[HISS] interstitial hydrogen close to the interface between HfO₂ and GaAs(110), 1.9 Å into the GaAs from interface 2, the lower (110) face of GaAs against HfO2, bonded to 1 As + 1 Ga at charge +1, bonded to 1 Ga at charge -1 (remark: one site in one model; a metastable level in HSE06; includes a wider rearrangement of the stack; not converged with the cell's size; the same calculation in HSE06 missed its lab check): E_t − E_v (0/-1), GaAs = 0.20 eV
[HISS] regular As-As bond with added NH near the interface of Al2O3 on As-terminated GaAs(001), 1.0 Å beneath the top (001) surface of GaAs, As-terminated, in contact with Al₂O₃, interface 1 (remark: one site in one model; one charge is only metastable; a lower structure may be missing; the passivant doesn't stay bonded at the defect; the defect moves or rebonds away from this site; the same calculation in HSE06 missed its lab check): E_t − E_v (+1/0), GaAs = -0.59 eV